When IrO2 on AlGaAs2(110) is calculated with r²SCAN, the interfacial energy γ is -4.17 J/m².
When C49-TiSi2 on Ga2AsP(110) is calculated with r²SCAN, the interfacial energy γ is 0.912 J/m².